First-principles data

According to r²SCAN, ScRuGa3 [Pm-3m] has an Im ε_inter at ħω = 0.5 eV of 37, an Im ε_inter at ħω = 0.75 eV of 24, an Im ε_inter at ħω = 1 eV of 23, an Im ε_inter at ħω = 1.25 eV of 20, an Im ε_inter at ħω = 1.5 eV of 23 and an Im ε_inter at ħω = 2 eV of 25.